Q: What does PBEsol give for a (010) slab of orthorhombic HfTa₂ZrNbC₅ (#44) (d_slab = 9.0 Å)?
A: The surface energy γ is 1.7 J/m^2.

Q: What does PBEsol give for the (11-20) surface of Ge2SbAuTe5 (P3m1) (6.4 Å film)?
A: The surface energy γ is 0.4 J/m^2.

Q: What does PBE give for the (010) surface of monoclinic Cu2GeS3 (Cc) (17.0 Å film)?
A: The surface energy γ is 0.4 J/m^2.

Q: What does CHGNet 0.3.0 (machine-learned potential) give for the (11-20) surface of PbAl2HfO6 (P-3m1) (3.5 Å film)?
A: The surface energy γ is 0.3 J/m^2.